orthorhombic Cu<sub>6</sub>GaPb in Pmm2, orthorhombic, -3% uniaxial strain along [100] by PW91 -> computed band gap 0.0 eV